DFT results

triclinic Li2ReBr4Cl2 [P-1] by HSE06 hybrid DFT (remark: not the ground state) -> maximum local spin moment 2.159 μB
rhombohedral La2CoNiO6 (lanthanum cobalt nickel oxide) [R-3], +3.6% [11-20]/[1-100] shear strain by r2SCAN+SOC -> maximum local spin moment 1.430 μB, maximum absolute site-resolved orbital moment m_orb 0.068 μB
Ba2LaFeO6 [Fm-3m], on the lattice of Ba2ScFeO6 by DFT (PBEsol) -> maximum local spin moment 2.216 μB
monoclinic Sr2MnZnO2Te2 [Cm] by HLE17 -> maximum local spin moment 4.377 μB
orthorhombic copper(II) stannate (CuSnO3) [Pmma] by MS0 -> maximum local spin moment 0.730 μB
cubic CaMnCr4Se8 (calcium manganese chromium selenide) [F-43m], +1% uniaxial deformation along [111] by WC -> maximum local spin moment 4.182 μB
cubic Na-Rh compound Na2Rh [Fm-3m] by DFT (PBEsol) -> maximum local spin moment 0.671 μB
rhombohedral BaSrLaRuO6 [R3], +1.5% uniaxial deformation along [11-20] by DFT (PBEsol) (remark: not the ground state) -> maximum local spin moment 1.670 μB, E_strain 1.174 meV/atom, uniaxial stress σ (positive in tension) 1.716 GPa
tetragonal Ba2CrVSO5 [I4mm], in the Ba2CrNbSO5 lattice by OFR2 -> maximum local spin moment 2.734 μB
As2CuO4 [P4/ncc] by HISS (remark: not the ground state) -> maximum local spin moment 0.749 μB
EuAs2O4I [P4/mmm] by HSE06 hybrid DFT -> maximum local spin moment 5.980 μB
tetragonal AgMn2GaSe4 (silver manganese gallium selenide) [I-42m], in the AgCd2GaSe4 lattice by DFT (PBEsol) -> maximum local spin moment 4.367 μB
hexagonal plutonium trichloride (PuCl3) [P63/m], (0001) biaxial strain, ε = +4.5% by SOGGA -> maximum local spin moment 5.002 μB, E_strain 12.96 meV/atom, avg. in-plane stress (+ = tension) 1.793 GPa
rhombohedral nickel carbodiimide (NiCN2) [R-3m], (0001) biaxial strain, ε = -3% by r2SCAN+rVV10 -> maximum local spin moment 1.478 μB, E_strain 12.06 meV/atom, avg. in-plane stress (+ = tension) -6.931 GPa
Cs2MoOBr5 [I4mm], +3% biaxial strain in the (001) plane by N12-SX -> maximum local spin moment 0.870 μB
rhombohedral Mn3Te4 (manganese telluride) [R-3m] by HSE06 hybrid DFT -> maximum local spin moment 4.621 μB